Simulation summary

Sr2AlTaO6 (R-3) by GGA-PBEsol → enthalpy of formation -3.17 eV/atom
Ga2AlP2N (Cm) by evGW@r2SCAN → calculated minimum direct band gap 1.726 eV
Y2VPt3 (R-3m) by PET-OMat-S (machine-learned potential) → G_VRH 68.86 GPa, VRH-averaged elastic modulus E 178.4 GPa, elastic constant C11 270.0 GPa, elastic constant C12 93.07 GPa, elastic constant C13 82.27 GPa, elastic constant C33 253.3 GPa
K2TeBr4I2 (I4/mmm) by HSE → calculated energy band gap 2.19 eV